zinc-blende ZnS (F-43m), zirconium-for-zinc substitution (Zr_Zn), with the pure elements as reservoirs by rev-vdW-DF2 with HSE06 band edges (remark: not checked against measurements) => formation energy for E_F in the middle of the band gap 0.21 eV, ground-state defect charge for E_F − E_V = E_g/2 2 e
silicon carbodiimide nitride (Si2CN4) (Aea2), platinum in an interstitial position (Pt_i), with the pure elements as reservoirs by rev-vdW-DF2 with HSE06 band edges (remark: a lower state may be missing; not checked against measurements) => formation energy for E_F in the middle of the band gap 3.04 eV, ground-state defect charge for E_F − E_V = E_g/2 0.00 e
wurtzite CdSe (P63mc), Pd on Cd's site, with the pure elements as reservoirs by rev-vdW-DF2 with HSE06 band edges (remark: not checked against measurements) => formation energy for E_F in the middle of the band gap 2.19 eV, ground-state defect charge for E_F − E_V = E_g/2 0.00 e
ordered In0.5Al0.5P (P-4m2), antimony-for-aluminum substitution (Sb_Al), with the pure elements as reservoirs by HSE06 (remark: not checked against measurements) => formation energy for E_F in the middle of the band gap 3.18 eV, ground-state defect charge for E_F − E_V = E_g/2 1 e, defect formation energy at the valence band maximum (q = +2) 1.09 eV, defect formation energy at the valence band maximum (q = +1) 2.05 eV, defect formation energy at the valence band maximum (q = 0) 3.32 eV, defect formation energy at the valence band maximum (q = -1) 5.43 eV
ferroelectric LiNbO3 (R3c), W on Li's site, with the pure elements as reservoirs by HSE06 (remark: an unsure finite-size correction; a hybrid suits this metal reservoir poorly; not checked against measurements) => formation energy for E_F in the middle of the band gap -1.76 eV
ordered Hf0.5Zr0.5O2 (P21), beryllium-for-hafnium substitution (Be_Hf), an ordered alloy, with the pure elements as reservoirs by rev-vdW-DF2 with HSE06 band edges (remark: not checked against measurements) => formation energy for E_F in the middle of the band gap 5.17 eV, ground-state defect charge for E_F − E_V = E_g/2 -2 e
ordered AlSb0.5As0.5 (P-4m2), cobalt-for-aluminum substitution (Co_Al), an ordered alloy, with the pure elements as reservoirs by HSE06 (remark: a hybrid suits this metal reservoir poorly; not checked against measurements) => formation energy for E_F in the middle of the band gap 0.95 eV, ground-state defect charge for E_F − E_V = E_g/2 -1 e, defect formation energy at the valence band maximum (q = 0) 1.31 eV, defect formation energy at the valence band maximum (q = -1) 1.63 eV
rhombohedral perovskite lanthanum aluminate, platinum-for-lanthanum substitution (Pt_La), with the pure elements as reservoirs by rev-vdW-DF2 with HSE06 band edges (remark: not checked against measurements) => formation energy for E_F in the middle of the band gap 10.77 eV, ground-state defect charge for E_F − E_V = E_g/2 -1 e
tetragonal barium titanate, strontium-for-titanium substitution (Sr_Ti), with the pure elements as reservoirs by r2SCAN with HSE06 band edges (remark: the perfect host is probably unstable at 0 K; not checked against measurements) => formation energy for E_F in the middle of the band gap 5.22 eV, ground-state defect charge for E_F − E_V = E_g/2 -2 e
Mg3CdTe4 (P-43m), vanadium (V, which isn't a vacancy) on Cd's site, an ordered alloy, with the pure elements as reservoirs by rev-vdW-DF2 with HSE06 band edges (remark: not checked against measurements) => formation energy for E_F in the middle of the band gap 1.56 eV, ground-state defect charge for E_F − E_V = E_g/2 1 e
Al8SbAs7 (F-43m), I on As's site, an ordered alloy, on the 4b site with 4 Al neighbours at a mean 2.48 Å, with the pure elements as reservoirs by rev-vdW-DF2 with HSE06 band edges (remark: not converged with the cell's size; not checked against measurements) => formation energy for E_F in the middle of the band gap 1.88 eV, ground-state defect charge for E_F − E_V = E_g/2 2 e
ordered In0.25Al0.75P (P-43m), chlorine in an interstitial position (Cl_i), an ordered alloy, with the pure elements as reservoirs by r2SCAN with HSE06 band edges (remark: a lower state may be missing; not checked against measurements) => formation energy for E_F in the middle of the band gap 1.78 eV, ground-state defect charge for E_F − E_V = E_g/2 1 e